Simulation summary

| Formula | Symmetry | Case | Functional | Remark | Result |
|---|---|---|---|---|---|
| the aqueous cleavage of the Zr-O bond of Zr(OH)F2-OZr(OH)3 (a cluster model of ZrO2) by acid hydrolysis with H3O⁺ | - | 3 further explicit waters, etchant at 1 mol/L, hydrolysis | r2SCAN-D4/SMD//B3LYP-D4 | this method missed its lab check; the change with temperature is unreliable; the metal has fewer neighbors than in many solids, so may react far more easily than its film; the metal may hold too few waters; ωB97M-V's barriers on metals are below measured ones; forms with a further bridge, which can be much lower, were left out | log10 of the Eyring rate per bond in s⁻¹ (80 °C, 1 mol/L of etchant) 4.7; log10 of the Eyring rate per bond in s⁻¹ (160 °C, 1 mol/L of etchant) 6.2 |
| h-BN | P6₃/mmc, No. 194 | V_B–Si_B pair, at the measured lattice, charge -3, spin 1/2, about C1 symmetry, nucleus: N with 3 B at 1.44 to 1.47 Å, 3.27 Å from the atom with the most spin | r2SCAN on HSE06 geometries | - | quadrupole coupling eQVzz/h of ¹⁴N -0.15 MHz; net spin on the atom (in its Voronoi cell) 0.033 electrons |
| Ge(100)-(2×1) surface with one OH and one H per dimer (all OH on the same side of the dimer row) | - | etch step (*Ge)2(*GeH)Ge(OH) + HF(g) + HF(g) → (*Ge)2(*GeH)GeF + HF(g) + H2O(g) (HF replacing OH, with a second HF as the proton's relay), at the Ge that starts bonded to O at 1.80, Ge at 2.44, Ge at 2.45 and Ge at 2.52 Å, whose 1.80 Å bond breaks, 1.28 nm² cell | HSE06-D3(BJ)//r2SCAN+rVV10 with a ωB97M-V cluster correction | not checked against measurements | co-adsorption energy of both molecules before reaction (negative if bound) -1.53 eV; reaction energy (from the separated reactants to the separated products) -0.26 eV; reaction energy (from the separated reactants to the adsorbed products, before desorption) -1.21 eV; desorption energy of both gaseous products 0.95 eV |
| breaking of the Si-Si bond by HF in aqueous solution (SiGe modeled as the cluster Si(OH)₃-Si(GeH₃)₃) | - | 3 further explicit waters, etchant at 1 mol/L, an alternative to the lowest path found, associative path | r2SCAN-D4/SMD//B3LYP-D4 | this method missed its lab check | Gibbs energy barrier at 25 °C (largest rise from the reactants or any minimum reached first) 56.0 kJ/mol |